Calculated properties

When an indium(101)/Si-terminated lanthanum oxyorthosilicate (010) (X1 oxyorthosilicate type) stack is calculated with r²SCAN+rVV10, the film–substrate separation is 2.19 Å.

We ran r²SCAN+rVV10 on a lead(001)/TiO2-terminated strontium titanate (001) (cubic perovskite type) stack and found that its film–substrate separation is 2.68 Å.

When a Pt3Sn(111)/disilicon dinitride oxide (010) (sinoite type) stack is calculated with r²SCAN+rVV10, the film–substrate separation is 2.02 Å.

When a ruthenium(0001)/hafnium silicate (101) (zircon type) stack is calculated with r²SCAN+rVV10, the film–substrate separation is 2.23 Å.

We ran r²SCAN+rVV10 on Os(0001) on WO3(001) (monoclinic tungsten trioxide structure) and found that its film–substrate separation is 1.99 Å.

We ran r²SCAN+rVV10 on Cr(110) on NaTaO3(010) (orthorhombic perovskite structure) and found that its film–substrate separation is 1.44 Å.

When Ir(001) on LaOBr(001) (matlockite structure) is calculated with r²SCAN+rVV10, the film–substrate separation is 2.45 Å.

When TiN(001) on LiCl(110) (rock salt structure) is calculated with r²SCAN+rVV10, the film–substrate separation is 2.33 Å.

When Sb(0001) on BaSO4(001) (baryte structure) is calculated with r²SCAN+rVV10, the film–substrate separation is 2.53 Å.

We ran r²SCAN+rVV10 on a niobium(110)/potassium bromide (001) (rock salt type) stack and found that its film–substrate separation is 2.30 Å.

When Pb(001) on SiC(10−10) (4H structure) is calculated with r²SCAN+rVV10, the film–substrate separation is 1.94 Å.

We ran r²SCAN+rVV10 on an yttrium(0001)/zirconia(001) (tetragonal zirconia structure) stack and found that its film–substrate separation is 1.38 Å.